Relaxed structures from a DFT study of the recoil ejection of F from the surface of initially bare amorphous InGaZnO4, then modified (O replaced by 2 F: 0.9 per nm²)

They can include metastable forms, forms that only their symmetry keeps from distorting, and reference structures, such as a clean host or a free molecule. Many lattices were held, and may come from another functional. Learned potentials proposed many of the starting structures, and made any amorphous part.

A slab (2 F, 12 Ga, 6 H, 12 In, 50 O and 12 Zn atoms), relaxed in r2SCAN with the first 49 atoms held:
94
Lattice="10.829 0 0 0.3179 10.7511 0 0 0 25.2" pbc="T T F"
H 6.159 1.301 2.038
H 9.985 6.903 2
O 6.706 1.677 2.732
H 1.831 8.44 2.737
O 10.09 6.826 2.95
O 8.868 9.608 3.05
H 6.772 5.285 3.134
O 2.513 8.651 3.381
H 3.297 10.146 3.561
Zn 3.717 7.121 3.902
Zn 6.086 3.032 4.03
O 6.423 4.947 3.963
O 2.601 5.678 4.016
In 7.698 0.346 4.124
Zn 0.766 6.134 4.088
Ga 9.493 8.29 4.071
O 3.888 10.652 4.162
O 5.386 7.717 4.442
O 4.489 2.702 5.114
O 0.259 7.92 5.051
O 1.716 3.176 5.243
Zn 1.709 9.127 5.236
Ga 4.83 9.322 5.173
O 7.258 2.042 5.269
In 2.622 1.39 5.402
H 9.552 5.044 5.396
O 10.501 5.272 5.447
O 6.345 10.305 5.376
O 8.415 7.617 5.45
In 3.377 4.463 5.578
In 6.727 6.307 5.645
O 9.246 10.389 5.787
O 0.994 0.127 5.881
O 3.435 8.629 6.243
In 5.629 1.426 6.6
O 8.09 4.944 6.619
O 4.987 5.459 6.582
Ga 10.218 0.599 6.681
O 9.913 2.411 6.734
Zn 8.079 2.971 6.749
In 10.23 7.105 6.838
In 7.68 9.351 6.783
In 0.573 3.853 6.89
O 3.678 0.929 7.12
O 2.184 5.177 7.183
Zn 4.381 7.154 7.381
O 6.287 7.765 7.385
O 6.467 2.804 7.964
Zn 2.419 8.977 7.968
O 0.588 8.487 7.908
O 6.534 0.061 8.033
O 10.411 5.494 8.181
O 8.813 8.291 8.223
Zn 5.651 4.558 8.299
O 1.491 2.402 8.421
Ga 8.661 4.988 8.423
O 9.971 0.314 8.562
Ga 2.932 1.253 8.785
O 3.251 7.337 8.909
Ga 10.222 9.257 9.087
In 2.277 5.456 9.229
O 7.119 5.664 9.17
Ga 7.123 7.527 9.157
O 8.973 3.399 9.312
O 2.858 10.266 9.314
O 4.195 4.617 9.627
In 6.345 1.187 9.7
In 10.661 2.096 9.674
O 4.291 1.735 9.977
O 5.781 8.373 10.297
F 0.906 6.697 10.395
Zn 3.88 8.403 10.419
O 1.045 4.217 10.622
O 8.342 7.82 10.634
Ga 4.692 3.373 10.891
O 10.667 9.579 10.895
O 6.503 2.926 10.982
Zn 1.918 10.349 11.044
Ga 8.253 3.411 11.052
O 1.188 1.389 11.214
O 7.441 10.645 11.253
Zn 9.014 0.132 11.417
O 9.354 1.981 11.45
Ga 7.017 8.88 11.593
Ga 10.801 5.252 11.729
O 8.918 5.001 11.757
O 2.599 8.757 11.81
Zn 0.848 8.076 11.899
In 1.985 2.984 12.107
Ga 8.625 6.859 12.217
O 3.848 3.495 12.487
O 10.461 6.839 12.662
O 7.421 7.908 13.101
F 0.605 4.163 13.209
